Calculated properties

According to r2SCAN ΔSCF on r2SCAN+rVV10 geometries, an F atom (bonded to S; one of 5 alike) of intact adsorbed SF6 on clean monoclinic HfO2(001) surface (coverage = 0.95/nm2) (remark: not checked against measurements; the surface is metastable, as it has a lower form; less sure, as electrons probably drifted into a level that the hole pulls down) has a F 1s core-electron binding energy shift (ΔCEBE) relative to F bound to S in an isolated SF6 molecule of -0.34 eV and a final-state effect on the F 1s core-electron binding energy shift from F bonded to S in gaseous SF6 of -1.38 eV.
According to rev-vdW-DF2, the reaction Al(CH3CH(CH2)CH3)2* → Al(CH3CH(CH2)CH3)* + CH3CH(CH2)CH3* on Al/Cu-terminated η2-CuAl(001) (axes b < c < a) (remark: this method missed its lab check) has a forward barrier Ea,fwd, referenced to the adsorbed reactant of 0.27 eV.
According to r2SCAN on HSE06 geometries, Al on Zr's site next to Y on Hf's site in HfZrO4 in Pc (polar orthorhombic phase, Hf and Zr in alternate (001) planes, charge -1, spin 1/2, about C1 symmetry, nucleus: Hf with 7 O at 2.01 to 2.29 Å, 3.22 Å from the atom with the most spin) (remark: this charge is never the stable one; the isotropic part lacks core polarization) has an isotropic component of the ¹⁷⁷Hf hyperfine tensor of -2.37 MHz and a ¹⁷⁷Hf anisotropic hyperfine parameter b (A∥ = a + 2b) of 0.07 MHz.
According to HSE, a lithium interstitial in monoclinic Al7GaN8 in Cm (ordered structure, atoms exchanged with the bulk elements) (remark: a lower state may be missing; not checked against measurements) has a formation energy (EF = Eg/2) of 1.14 eV, an energetically most favorable charge state, Fermi level halfway between VBM and CBM of 1 e and an energy of formation for net charge +1 with the electron chemical potential at the VBM of -1.47 eV.
According to a collision-limit estimate on CCSD(T)//PBE0-D3(BJ), the gas-phase reaction V(NtBu)(OMe)3 → V(NtBu)(OMe)2 + OMe (remark: not checked against measurements) has a common logarithm of an upper bound on the high-pressure-limit rate constant in s⁻¹ at 200 °C of -20.5, a common logarithm of an upper bound on the high-pressure-limit rate constant in s⁻¹ at 300 °C of -13.4 and a common logarithm of an upper bound on the high-pressure-limit rate constant in s⁻¹ at 400 °C of -8.4.
At the PBEsol on r2SCAN+rVV10 geometries level, a short-circuited Pt(111)/wurtzite Al0.67Sc0.33N(0001)/Pt(111) capacitor (8 cation planes, ordered alloy with zigzag minority-cation chains, fcc Pt in-plane strained to the film, abrupt interfaces and one domain, metal atoms of the top electrode's first plane replaced by Ru, polarization pointing out of the film at the top interface) (remark: not checked against measurements) shows a top-interface electron barrier change from the unmodified interface of -0.36 eV.
At the optB88-vdW//rev-vdW-DF2 level, the reaction Al(CH3)3* → Al(CH3)2* + CH3* on Al-terminated γ-TiAl(110) precovered with 4.4 N(CH3)2 per nm² (lateral cell area: 1.37 nm²) (remark: the same calculation in rev-vdW-DF2 missed its lab check on clean surfaces' barriers; an adsorbed state may be short-lived; it may split as it lands; the saddle has no imaginary mode on a rigid slab; the layer rearranges into a higher form than its reference, and a lower one may exist) shows a forward barrier Ea,fwd, referenced to the adsorbed reactant of 1.47 eV.
At the r2SCAN+rVV10 level, near-interface oxygen vacancy in a-Al2O3/a-SiO2 (5.2 Å into the amorphous Al2O3 from interface 1, total charge 0, reaction: among the atoms of the O vacancy + H2, a step that breaks Al-O, Al-H, Al-H, Al-O, Al-H and Al-O and forms Al-O, Al-O, Al-O and Al-H) (remark: one path at one site in one model; not checked against measurements) shows an initial-state energy, EIS, with the lone neutral site and H2 in the gas phase as the energy zero of -1.52 eV.
At the LC-ωPBE-D3(BJ)/SMD//B3LYP-D4 level, aqueous H2O2 + NH3 oxidation of the Si–H bond of SiF3-H (+3 explicit H2O, [etchant] = 1 mol/L, preassociated, alternative to the lowest path, stepwise oxidation) (remark: this method missed its lab check; rough, as a constrained structure stands in for a saddle) shows a ΔG‡(25 °C, largest rise from reactants or any earlier minimum) of 111.2 kJ mol⁻¹.
At the ωB97M-V/C-PCM//B3LYP-D4 level, the oxidative attack of H2O2 on the Si–Sn bond of the SiH2(OH)–SnH3 cluster model of SiGeSn in water (microsolvated by 3 additional H2O, c(etchant) = 1 mol/L, oxidation in multiple steps) (remark: this method missed its lab check) shows a common logarithm of the transition-state theory (TST) rate per bond per second in 1 molar etchant at 25 °C of -2.1.
According to PBE0-D3(BJ)//ωB97X-D3(BJ), the gas-phase ion-pair formation e⁻ + SbCl2(OSiMe3) → SbCl2⁻ + OSiMe3⁺ (rearranged) + e⁻ (remark: not checked against measurements; a ground state's spin is unsure) has a thermochemical threshold at 0 K of 7.97 eV.
At the r2SCAN+rVV10 level, a surface Ga atom (bonded to 3 O, and to Cl of the adsorbate; 0.2 Å below the adsorbate-free surface's top heavy atom) beside intact adsorbed SiMe3Cl on bare (010)-oriented β-Ga2O3 surface (coverage = 0.73/nm2) (remark: the surface is metastable, as it has a lower form; at best metastable, as a reacted form is lower) shows a minimum bond distance r_min(Ga–O) of 1.76 Å, a distance from Ga to its farthest bonded O neighbor of 1.84 Å and a r(Ga_surf–Cl_ads) of 2.43 Å.
At the LDA level, Sc-substituted polar orthorhombic ZrO2 with Sc on 12.5% of cation sites and 3.12% of the O sites vacant to compensate it (polar-phase (001) in-plane lattice, ε∥ = 0%, this phase in its lowest-energy epitaxial orientation, single quasirandom Zr28Sc4O62 supercell) (remark: not checked against measurements) shows an energy difference from the polar Pca2_1 film, E − E_film(Pca2_1) of 0.0 meV per formula unit.
At the r²SCAN level, Pd on Sn's site in rutile SnO2 in P42/mnm (net spin 0 μB at charge 0 and 1 μB at charge -1) (remark: one charge would lose its carrier to a band; from an extrapolated curve; such values missed their lab check) shows a Franck–Condon energy EFC in final charge state -1, from the ground-state geometry of initial charge state 0 of 0.89 eV and a Huang–Rhys factor on the q = -1 potential energy surface, starting from the q = 0 structure of 17.
At the PBE0-D3(BJ)//ωB97X-D3(BJ) level, the product complex of the gas-phase protolysis Cu(hfac)(cod) + HI → Cu(cod)I + Hhfac (singlet; Hhfac: hexafluoroacetylacetone (enol), cod: 1,5-cyclooctadiene, hfac: hexafluoroacetylacetonate) (remark: not checked against measurements) shows an enthalpy change from the free reactants at 298 K of -52.2 kJ mol⁻¹.
According to r2SCAN+rVV10, the reaction O-H* + O-SiCl3* → (O)2SiCl2* + HCl (later ligand exchange; following O-H* + SiCl4 → O-SiCl3* + HCl; the grafted Si is bonded to one O of the surface) on hydroxylated (101) surface of α-cristobalite SiO2, 4.9 OH nm⁻², all single silanols (lateral cell area of 1.63 nm²) has a Bader net atomic charge on the reacting O atom, transition state of -1.57 e, a Bader net atomic charge on the reacting H atom, transition state of 0.61 e, a Bader net atomic charge on the reacting Si atom, transition state of 3.12 e and a Bader net atomic charge on the reacting Cl atom, transition state of -0.65 e.
At the RPBE level, Pd_1 on clean RuAl(110) (unreacted with the surface) (remark: the same calculation in r2SCAN+rVV10 missed its lab check) shows a binding energy relative to the free atom (positive = bound) of 3.26 eV.
At the HISS level, the hydrogen interstitial (H_i) in the vicinity of the Al2O3–4H-SiC(0001) interface (3.8 Å from interface 2 on the amorphous Al2O3 side, C face (000-1) of 4H-SiC, q = +1: 2 O bonds, q = -1: 1 O bonds) (remark: one site in one model; includes a wider rearrangement of the stack; involves a charge that breaks a bond of the interface's own; the H stays a proton, with its electrons on the stack's own atoms; the same calculation in HSE06 missed its lab check) shows a defect level (+1/-1) above EV of 4H-SiC of 1.31 eV.
At the r²SCAN level, an O atom (bonded to 1 In and 3 Zn; 3.75 Å from the defect) at interstitial H (charge +1; as a hydroxyl; nearest metals Zn at 2.5 Å, Zn at 2.6 Å, Zn at 2.6 Å, In at 2.6 Å and In at 2.8 Å) in amorphous In-Zn-O with In:Zn = 1:1 (remark: not checked against measurements; a learned potential made the glass; without the cell's charged background, about 0.2 eV higher per unit of positive charge; with the core hole its sign may differ) shows an initial-state O 1s core-level binding energy shift relative to the O average in the defect-free film of 0.51 eV and an initial-state O 1s core-level binding energy shift relative to the same atom in the defect-free structure of 0.17 eV.
At the r²SCAN level, interstitial Mg in amorphous WSi2 (seeded in the largest open-volume sites and relaxed, site-averaged) (remark: not checked against measurements; a learned potential made the glass) shows an insertion energy relative to bulk Mg of -0.01 eV.
At the r²SCAN level, S diffusion in bulk Ru (remark: this method missed its lab check) shows a sum of migration energy and any defect formation energy of 2.99 eV.
According to r²SCAN, solute Sn atoms in cubic AlSc in Pm-3m (chemical potentials bounded by the elemental phases or spontaneous vacancy formation, competing compounds not considered) (remark: this method missed its lab check; may not be converged with the cell's size; this route is in doubt) has an equilibrium activation energy for diffusion by the Sc vacancy mechanism, relative to its most stable site (Sc-rich limit) of 4.63 eV and an equilibrium activation energy Q for diffusion via Sc vacancies in the Al-rich limit, measured from its lowest-energy site of 1.68 eV.
At the r2SCAN ΔSCF level, a tin–arsenic defect pair (Sn(Ge)–As(Ge)) in diamond-cubic germanium in Fd-3m (at the measured lattice, charge +1, atom: Sn with 3 Ge at 2.58 to 2.59 Å and 1 As at 2.63 Å, part of the defect) (remark: such values missed their lab check, which had only other elements; one k-point can split like atoms by about 0.3 eV) shows a Sn 3d core-level shift with respect to Sn_Ge in the 0 charge state of 0.53 eV, an initial-state component of the Sn 3d XPS chemical shift, referenced to tin substituting for germanium in the 0 charge state of 0.52 eV and a final-state contribution to the Sn 3d core-level shift relative to Sn on the Ge site in charge state 0 of 0.01 eV.
At the r²SCAN level, an O atom (bonded to 1 In, 1 Ga and 1 Zn; 2.83 Å from the defect) at an O vacancy holding one H (charge -1; as H on metal; the missing O was bonded to 1 In, 1 Ga and 1 Zn; nearest metals Zn at 1.5 Å, Ga at 1.8 Å, In at 2.0 Å, Ga at 2.7 Å and Zn at 3.5 Å) in non-crystalline In–Ga–Zn oxide with [In]:[Ga]:[Zn] = 2:1:1 (remark: not checked against measurements; a learned potential made the glass; the structure isn't a minimum in HSE06; it may ionize in a larger cell; metals trap two of the electrons, and in HSE06 such forms are almost never as stable as charge +1; without the cell's charged background, about 0.2 eV higher per unit of positive charge; with the core hole its sign may differ) shows an initial-state O 1s core-level binding energy shift relative to the O average in the defect-free film of -0.16 eV and an initial-state O 1s core-level binding energy shift relative to the same atom in the defect-free structure of 0.06 eV.
At the RPBE on r2SCAN geometries level, the recoil ejection of GeCl from the surface of Si0.5Ge0.5(100)-(2×1) with one H per dimer atom and 6.5 Cl per nm² substituted for H (collective outward-normal kick to GeCl, 2 Ge-Ge and 1 Ge-Si surface bonds, Ge 2.05 Å below the highest atom, 1.22 nm² cell, 0 K) (remark: not checked against measurements) shows an energy cost of removing a neutral GeCl group with both fragment and surface held rigid of 4.05 eV.
At the B3LYP-D4/C-PCM level, the second transition state of Ge-Si bond rupture in the wet etching of SiGe by aqueous OH⁻ (cluster model Ge(SiH3)(OH)F-SiH3) (3 further explicit waters, etchant at 1 mol/L, associative path; at this point: Ge-Si breaks) shows a Ge–Si distance to the leaving group of 3.688 Å and an imaginary frequency magnitude of 41 cm-1.
At the rev-vdW-DF2 level, atomic O adsorbed on Mo(321) precovered with 1.2 PhEt per nm² (1.67 nm² cell, PhEt: ethylbenzene) (remark: this method missed its lab check on clean surfaces) shows a ΔE_form (ref. H2O(g) and H2(g)) of -1.91 eV.
According to LAK on r2SCAN geometries, a Zn atom (bonded to 4 O; 3.07 Å from the defect) at an O vacancy holding one H (charge -1; as H on metal; the missing O was bonded to 1 In and 3 Zn; nearest metals Zn at 1.9 Å, Zn at 2.0 Å, Zn at 2.1 Å, In at 2.2 Å and Zn at 3.1 Å) in amorphous In-Zn oxide (In:Zn = 1:3) (remark: such values missed their lab check; a learned potential made the glass; it may ionize in a larger cell; metals trap two of the electrons, and in HSE06 such forms are almost never as stable as charge +1) has a nuclear quadrupole coupling constant C_Q of ⁶⁷Zn of 11.0 MHz.
At the harmonic transition-state theory on r2SCAN+rVV10//rev-vdW-DF2 level, dissociation of adsorbed SiHCl3 into SiHCl2* and Cl* on Ni-terminated δ-Ni2Si(100) (lattice parameters b < a < c) bearing 13.4 Si atoms per nm² (lateral cell area: 1.05 nm²) (remark: the same calculation in rev-vdW-DF2 missed its lab check on clean surfaces' barriers) shows a log10(kf/s⁻¹) at 200 °C of 6.7, a log10(kf/s⁻¹) at 300 °C of 7.6, a log10(kf/s⁻¹) at 400 °C of 8.3 and a common logarithm of the reaction probability per molecule striking the surface from the gas at 300 °C of -4.4.
According to PBEsol (partly with r2SCAN force constants) + T-matrix and Boltzmann transport, W on C's site in C in Fd-3m (charge +2, W relaxed off the site, no free-carrier scattering, 1e20 defects/cm³) (remark: the same calculation in r2SCAN missed its lab check on dopants that give free carriers; from a small supercell, whose images affect the defect strongly) has a phonon thermal conductivity degradation (T = 300 K) of 86 % and an extra thermal resistivity at room temperature of 2.6 m K/kW.
According to r²SCAN, the V_C–He complex in cubic TiC (titanium(IV) carbide) in Fm-3m (He with 6 Ti and 12 C neighbors) (remark: not checked against measurements) has a binding energy of interstitial helium to the vacancy excluding ZPE (positive for attraction) of 3.00 eV and a ZPE-corrected binding energy of interstitial helium to the vacancy (positive for attraction) of 3.02 eV.
According to r2SCAN on r2SCAN+rVV10 geometries, reacted EtSH (split into C2H5S (on Al) and H (on O)) on α-Al2O3(1-102) after hydroxylation, with 4.1 OH/nm² in terminal and 4.1 OH/nm² in bridging positions (coverage = 0.82/nm2) (remark: other products may be lower) has a change in vacuum level on adsorption (after minus before) of -0.15 eV.